First-principles data

With PET-OMAD-S (machine-learned potential), we obtain for a Cl-for-Se substitution in Sc2O2Se in I4/mmm, no. 139 (1 in 5) a substitution energy of -0.41 eV.